Computed values

Within DFT (r2SCAN), brittle cleavage along a (111) sheet of In solutes occupying Cu lattice sites in copper (Cu) (Fm3̄m, no. 225) (4.52 In atoms/nm² (1 per 4 primitive surface cells), charge-neutral supercell, cleaved between atomic layers 2.06 Å apart) is found to have a cohesive stress at a rigid separation of 0.25 Å of 15.4 GPa, a cohesive stress at a rigid separation of 0.45 Å of 17.9 GPa, a cohesive stress at a rigid separation of 0.65 Å of 16.9 GPa, a cohesive stress at a rigid separation of 0.9 Å of 14.2 GPa, a cohesive stress at a rigid separation of 1.4 Å of 8.53 GPa and a cohesive stress at a rigid separation of 2.2 Å of 2.82 GPa.

Decohesion between adjacent (111) planes in sodium chloride (NaCl) (Fm3̄m, no. 225) (cleaved between atomic layers 1.62 Å apart, one surface Na-terminated and the other Cl-terminated) was studied in DFT (r2SCAN), where its cohesive stress at a rigid separation of 0.15 Å equals 3.14 GPa, its cohesive stress at a rigid separation of 0.3 Å equals 5.85 GPa, its cohesive stress at a rigid separation of 0.45 Å equals 7.84 GPa, its cohesive stress at a rigid separation of 0.6 Å equals 9.42 GPa, its cohesive stress at a rigid separation of 0.8 Å equals 10.9 GPa and its cohesive stress at a rigid separation of 1.05 Å equals 11.7 GPa.

Within DFT (r2SCAN), brittle cleavage along a (111) sheet of Ir solutes occupying Al lattice sites in aluminum (Al) (Fm3̄m, no. 225) (3.63 Ir atoms/nm² (1 per 4 primitive surface cells), charge-neutral supercell, cleaved between atomic layers 2.30 Å apart) is found to have a cohesive stress at a rigid separation of 2.2 Å of 2.72 GPa.

Within DFT-PBEsol, brittle cleavage along a (0001) sheet of Be solutes occupying Co lattice sites in cobalt (Co) (P6₃/mmc, no. 194) (4.78 Be atoms/nm² (1 per 4 primitive surface cells), charge-neutral supercell, cleaved between atomic layers 1.98 Å apart) is found to have a cohesive stress at a rigid separation of 2.2 Å of 6.19 GPa.

Within DFT (r2SCAN), brittle cleavage along a (111) sheet of Zn solutes occupying Si lattice sites in silicon (Si) (Fd3̄m, no. 227) (1.95 Zn atoms/nm² (1 per 4 primitive surface cells), charge-neutral supercell, cleaved between atomic layers 2.36 Å apart) is found to have a cohesive stress at a rigid separation of 2.2 Å of 2.26 GPa.

Within DFT-PBEsol, cleavage on the (100) plane of Fe (Im-3m) (cut between atomic planes 1.39 Å apart) is found to have a cohesive stress at a rigid separation of 1.4 Å of 20.5 GPa, a cohesive stress at a rigid separation of 1.9 Å of 12.6 GPa, a cohesive stress at a rigid separation of 2.6 Å of 5.92 GPa and a cohesive stress at a rigid separation of 3.6 Å of 1.59 GPa.

Within DFT (r2SCAN), decohesion between adjacent (110) planes in nickel monoaluminide (NiAl) (Pm3̄m, no. 221) (both surfaces Ni–Al terminated, initial interplanar distance 2.02 Å at the cleavage plane) is found to have a cohesive stress at a rigid separation of 0.15 Å of 15.5 GPa, a cohesive stress at a rigid separation of 0.3 Å of 23.9 GPa, a cohesive stress at a rigid separation of 0.45 Å of 27.7 GPa, a cohesive stress at a rigid separation of 0.52 Å of 27.9 GPa, a cohesive stress at a rigid separation of 0.6 Å of 27.7 GPa and a cohesive stress at a rigid separation of 0.8 Å of 25.3 GPa.

Brittle cleavage along a (101̄0) sheet of B solutes occupying Al lattice sites in aluminum nitride (AlN) (P6₃mc, no. 186) (wurtzite-type, 1 B per 4 planar primitive cells (1.62 at./nm²), electrically neutral cell, fracture through the 1.79 Å gap between atomic planes, Al and N in the outermost layer of each face) was studied in DFT (r2SCAN), where its cohesive stress at a rigid separation of 0.25 Å equals 38.2 GPa, its cohesive stress at a rigid separation of 0.45 Å equals 44.5 GPa, its cohesive stress at a rigid separation of 0.65 Å equals 42.1 GPa, its cohesive stress at a rigid separation of 0.9 Å equals 34.7 GPa, its cohesive stress at a rigid separation of 1.4 Å equals 19.0 GPa and its cohesive stress at a rigid separation of 2.2 Å equals 5.95 GPa.